Computed values

r²SCAN+rVV10 run on free-standing (111) slab of polar orthorhombic (Pca21) Hf₀.₅Zr₀.₅O₂ with 2 cation layers, both faces modified, each with 4 × (2 F replacing one O) per 45 Å² cell, Hf and Zr occupying alternate planes, polar along c (remark: not checked against measurements; includes the effect of the field from its faces' net charge; it may have no barrier to the lower form; only metastable) finished: excess stress per face along the cell's 7.14 Å edge (positive if tensile) = -2.26 N/m, excess stress per face perpendicular to the cell's 7.14 Å edge (positive if tensile) = -1.03 N/m, magnitude of the shear excess stress per face along the cell's 7.14 Å edge = 0.32 N/m